[PBEsol0] BaHAt [P4/nmm]: calculated energy gap = 4.1 eV
[SevenNet-l3i5 (machine-learned potential)] Ru5PdSi4 [P4/mmm]: VRH shear modulus G = 42.58 GPa, polycrystalline Young's modulus (Hill) = 120.9 GPa, stiffness matrix element C11 = 356.4 GPa, stiffness matrix element C12 = 200.7 GPa, stiffness matrix element C13 = 207.2 GPa, stiffness matrix element C33 = 319.9 GPa
[HSEsol] W2SnP [P4mm]: average volume per atom = 16 Å³/atom
[PBEsol] CoCuAl2 [P4/mmm]: bulk modulus = 163 GPa
[r2SCAN+D3(BJ)-ATM] BaSr2Cu6Al3 [C2/m]: average volume per atom = 21 Å³/atom
[r2SCAN] zinc-blende BeO (remark: without LO-TO splitting): ω_max(Γ) = 701 1/cm; vs experiment: BeO (bromellite, P63mc): highest zone-centre phonon = 1097 cm⁻¹ (Raman)
[PET-OMAD-S (machine-learned potential)] CsScSe2 [No. 164]: stiffness matrix element C44 = 21.68 GPa, Poisson's ratio (Voigt–Reuss–Hill average) = 0.263, aggregate compressional wave velocity VP = 3.791 km/s, transverse wave speed cT in a polycrystalline solid = 2.151 km/s, Debye temperature ΘD from the average sound velocity = 233.7 K
[OFR2] AgCoCuTi [No. 99], at 2 GPa: near-Fermi-level density of states (DOS, window half-width ≈ 0.2 eV) = 0.893 states/eV per atom, ⟨vF⟩ = 2.260 10⁵ m/s
[HSE06] Cu2K2SSe [No. 38]: calculated min. direct gap = 2.668 eV
[r2SCAN] BaNa2SiTe4 [No. 121], on the lattice of Na2BaSiSe4 (remark: doubtful): mean high-frequency relative permittivity = 6.457, mean long-wavelength refractive index = 2.541
[PBEsol] As4Ti3 [No. 62]: lowest zone-centre optic mode frequency (negative when imaginary) = 48.41 1/cm
[PBEsol] RbGaAsH [P3m1]: electron band mass = 0.08 m₀
[HSE06] NiAs-type CuSn [No. 194], +4.5% shear strain between [0001] and [11-20] (remark: without LO-TO splitting): ω_max(Γ) = 225 1/cm
[r2SCANh] BeMgSe2 [No. 26]: calculated energy gap = 4.1 eV
[r2SCAN] AgSe2Tm [No. 113]: average volume per atom = 24 Å³/atom
[WC] AgCuHgSiTe4 [No. 82] (remark: doubtful: it includes the strain energy of another functional's geometry): ΔH_mix relative to Cu2HgSiTe4 (I-42m) and Ag2HgSiTe4 (I-42m) = -0.602 meV/atom